Computed values

Cd₇S₂Se₅ in R3m by rev-vdW-DF2 → energy of formation -0.6 eV/atom
LaO₄RbTi in I4mm by GGA-PBEsol → energy of formation -3.0 eV/atom
N₄Si₂Zr in I4̄2d by GGA-PBE → energy of formation -1.1 eV/atom
CuInSe₂ in I4₁/amd by r²SCAN → energy of formation -0.4 eV/atom; vs experiment: CuInSe2 (I-42d): formation enthalpy -200 kJ/mol